DFT results

Ti2MoZr6N3 (space group C2/m), -2% uniaxial strain along [010]; r2SCAN; lowest q = 0 optical phonon frequency ν_opt (minus sign if imaginary) 81.81 cm^-1
Na2BaO2 (space group P-3m1); MACE-MPA-0 (machine-learned potential); lowest q = 0 optical phonon frequency ν_opt (minus sign if imaginary) 100.3 cm^-1
TiNbNi2Zn2 (space group P-3m1), +2% uniaxial strain along [1-100]; PET-OMat-S (machine-learned potential); lowest q = 0 optical phonon frequency ν_opt (minus sign if imaginary) 89.78 cm^-1
PbGeSTe (space group Cm); SevenNet-0 (machine-learned potential) (remark: doubtful: it relaxed to a cell whose proportions differ from the given one's by over 8%); lowest q = 0 optical phonon frequency ν_opt (minus sign if imaginary) 26.12 cm^-1
ordered LiMg0.5Zn0.5As (space group P-4m2); HSE12s; lowest q = 0 optical phonon frequency ν_opt (minus sign if imaginary) 107.6 cm^-1
Al3B3As4Sb2 (space group P3m1), +1.5% biaxial strain in the (0001) plane; SG4; lowest q = 0 optical phonon frequency ν_opt (minus sign if imaginary) 36.73 cm^-1
half-Heusler ScAuPb; PBEsol; lowest q = 0 optical phonon frequency ν_opt (minus sign if imaginary) 129.3 cm^-1
ZrScRh10 (space group C2/m), -2.25% uniaxial strain along [100], other dimensions held; PET-OMAD-S (machine-learned potential); lowest q = 0 optical phonon frequency ν_opt (minus sign if imaginary) 96.58 cm^-1
ZrTiS6 (space group Pm), +3.6% shear strain between [010] and [001]; HSE06+D3(BJ); lowest q = 0 optical phonon frequency ν_opt (minus sign if imaginary) 85.58 cm^-1
LaMnSi (space group P4/nmm); r2SCAN+D3(BJ); lowest q = 0 optical phonon frequency ν_opt (minus sign if imaginary) 74.51 cm^-1
Cs5CuO2Te (space group P4/mmm), at 1 GPa; r2SCAN+D3(BJ)-ATM; lowest q = 0 optical phonon frequency ν_opt (minus sign if imaginary) 34.10 cm^-1
ordered Zr0.5Ti0.5Au4 (space group P4/m); HSE06; lowest q = 0 optical phonon frequency ν_opt (minus sign if imaginary) 53.93 cm^-1
Pb3Se4 (space group Pbam); PET-MAD-S 1.6 (machine-learned potential); lowest q = 0 optical phonon frequency ν_opt (minus sign if imaginary) 16.81 cm^-1
FePdPt2 (space group P4/mmm), -0.75% uniaxial strain along [110]; N12; lowest q = 0 optical phonon frequency ν_opt (minus sign if imaginary) 89.97 cm^-1
FeAlGe (space group P4/nmm), +4.5% shear strain between [110] and [001]; r2SCAN; lowest q = 0 optical phonon frequency ν_opt (minus sign if imaginary) 154.2 cm^-1
InB4N3P2 (space group Imm2); PBEsol; lowest q = 0 optical phonon frequency ν_opt (minus sign if imaginary) -118.0 cm^-1